{"formula": "Hf2Sn", "sg": "Cmmm", "case": "+2% biaxial strain in the (100) plane", "xc": "r2SCAN-L", "N(E) within ~0.2 eV of E_F [states/eV per atom]": 0.718}